{"compound": "monoclinic NbTe2", "method": "r2SCAN+D3(BJ)", "formation energy [eV atom⁻¹]": -0.5}
{"compound": "PbSn4CdSe6", "space_group": "P2/m, No. 10", "method": "PET-OMat-S (machine-learned potential)", "formation energy [eV atom⁻¹]": -0.5}
{"compound": "FePtPdMn", "space_group": "I-4m2, No. 119", "method": "PBEsol", "remark": "not the ground state", "local orbital moment on the most magnetic species [μB]": 0.026}
{"compound": "MnPdNiGa", "space_group": "I-4m2", "system": "+1% biaxial strain in the (001) plane", "method": "PET-OMat-S (machine-learned potential)", "volume per atom [Å3/atom]": 14}
{"compound": "MgCd2Se3", "space_group": "P3m1", "method": "WC", "electron band mass [m_0]": 0.09}
{"compound": "Ni3Mo2Al", "space_group": "P4/mmm", "method": "MACE-MPA-0 (machine-learned potential)", "formation energy [eV atom⁻¹]": -0.2}
{"compound": "LiH4PCO3", "space_group": "P2_1/c, No. 14", "system": "under uniaxial strain of +2.4% in the [010] direction", "method": "r2SCAN+D3(BJ)-ATM", "calculated band gap Eg [eV]": 6.4}
{"compound": "Fe4Co6Pd5Pt", "space_group": "P-1", "method": "r2SCAN-L", "N(E) within ~0.4 eV of EF [states/eV per atom]": 0.949, "spin polarization near the Fermi level [%]": -69.55, "maximum spin magnetic moment on a single atom [μB]": 2.858}
{"compound": "La2RhCuB2N2", "space_group": "P-4m2, No. 115", "method": "PBEsol", "bulk modulus B [GPa]": 165}
{"compound": "Co3Ni", "space_group": "R-3m, No. 166", "method": "MACE-MPA-0 (machine-learned potential)", "C44 [GPa]": 90.74, "Hill-averaged Poisson ratio": 0.283, "polycrystalline longitudinal sound velocity [km/s]": 6.192, "S-wave velocity of the polycrystalline material [km/s]": 3.408, "elastic Debye temperature θD [K]": 509.6}
{"compound": "KAsTe3", "space_group": "Immm", "method": "MACE-MPA-0 (machine-learned potential)", "remark": "doubtful: it relaxed to a cell whose proportions differ from the given one's by over 8%", "formation energy [eV atom⁻¹]": -0.3}
{"compound": "BaNiF6", "space_group": "R-3m, No. 166", "method": "r2SCAN-L", "hole effective mass (harmonic mean over directions) [m_0]": 4.852}
{"compound": "COSe", "space_group": "R3m, No. 160", "method": "rVV10", "volume per atom [Å3/atom]": 22}
{"compound": "Mo3Re5", "space_group": "P4/mmm, No. 123", "method": "r²SCAN", "N(E) within ~0.2 eV of EF [states/eV per atom]": 0.825}
{"compound": "VNi", "space_group": "P4/mmm, No. 123", "system": "+1% axial strain along [001] at fixed cross-section", "method": "r²SCAN", "mean distance to the closest neighbouring atom [Å]": 2.502, "shortest bond length from Ni to its first coordination sphere [Å]": 2.502, "maximum first-shell Ni–neighbour separation r_max [Å]": 2.577}
{"compound": "Mg5SeTe4", "space_group": "I-4, No. 82", "method": "PBEsol", "formation energy [eV atom⁻¹]": -0.9}